Computed values

Crystal, Symmetry, Theory, Result
Ni4AuIn, F-43m, DFT (r2SCAN), interband ε2 (0.5 eV) 79; interband ε2 (0.75 eV) 41; interband ε2 (1 eV) 33; interband ε2 (1.25 eV) 29; interband ε2 (1.5 eV) 25; interband ε2 (2 eV) 16
La4ScTe5, R-3m, r2SCAN+rVV10, interband ε2 (3 eV) 2.2; interband ε2 (5 eV) 9.5
Mg2RuSn, P63/mmc, DFT (r2SCAN), interband ε2 (0.5 eV) 53; interband ε2 (0.75 eV) 28; interband ε2 (1 eV) 18; interband ε2 (1.25 eV) 26; interband ε2 (1.5 eV) 12; interband ε2 (2 eV) 9.8
Mg2Si, P4/nmm, DFT (r2SCAN), interband ε2 (3 eV) 28; interband ε2 (5 eV) 5.1